Formula & Functional & Remark & Result \\
\hline
Co-rich antiphase boundary on (1 1 1) with displacement vector 1/2[1 0 0] in fluorite CoSi2 & DFT-r2SCAN & - & excess volume per area (against the perfect crystal with as many atoms) -0.42 Å; shortest Si–Si interatomic distance 2.61 Å; minimum Si-Co distance 2.21 Å; shortest Co–Co interatomic distance 2.60 Å \\
47° ($\bar{1}$ 0 1)/(0 0 $\bar{1}$) asymmetric grain boundary in MnP-type NiSi & DFT-r2SCAN & may depend on the cell's size & excess volume per unit area 0.10 Å; shortest Si–Si interatomic distance 2.31 Å; minimum Si-Ni distance 2.20 Å; shortest Ni–Ni interatomic distance 2.49 Å \\
asymmetric 50.1° grain boundary (2 -3 0)/(-2 8 -7) (Σ39) in fcc Al & DFT-r2SCAN & a lower structure may exist & excess volume per unit area 0.36 Å; shortest Al–Al interatomic distance 2.60 Å \\
the asymmetric 48.9° grain boundary (1 -4 0)/(-10 -2 7) (Σ51) in CsCl-type NiAl & DFT-r2SCAN & - & excess volume per unit area 0.41 Å; shortest Al–Al interatomic distance 2.49 Å; minimum Al-Ni distance 2.27 Å; shortest Ni–Ni interatomic distance 2.31 Å \\